When triclinic Na₈Cu₄Ti₃SnO₁₆ (P-1, no. 2) is calculated with r2SCAN+U, with HSE06's ε∞, the highest phonon frequency at Γ with the non-analytical term correction is 678 1/cm and the static birefringence is 2.85.